Simulation summary

According to r2SCAN, W2IrRu (Cmmm, orthorhombic) has a formation energy from the elements of -0.11 eV atom⁻¹.